ordered Cd0.75Hg0.25SnSe (space group P3m1)
functional: HSE06
remark: doubtful: this method may have relaxed the cell to another structure than the given one
formation energy from the elements: -0.22 eV/atom

MoO6Ra2Y (space group Fm-3m), -0.75% biaxial strain in the (001) plane
functional: HSE06
calculated band gap: 0.00 eV

Ca2Cl3F (space group Pmn2_1)
functional: PBEsol
static dielectric constant ε_0: 10.1

TaRu5Si4 (space group P4/mmm)
functional: GAM
lowest Γ-point phonon frequency excluding acoustic modes (imaginary reported as negative): 69.95 cm⁻¹

TaZrC (space group P3m1)
functional: r2SCAN+rVV10
calculated band gap: 0.00 eV

AsGa3P2 (space group Imm2)
functional: r²SCAN
V/N: 21.0 Å³ per atom

Fe5Mn3 (space group R32)
functional: SevenNet-l3i5 (machine-learned potential)
remark: doubtful: it relaxed to a cell whose proportions differ from the given one's by over 8%
formation energy from the elements: 0.04 eV/atom

CdI2-type Se2Sn, +2.25% shear strain between [11-20] and [0001]
functional: HSE06+D3
remark: without LO-TO splitting
highest-frequency Γ mode without LO–TO splitting: 259 cm⁻¹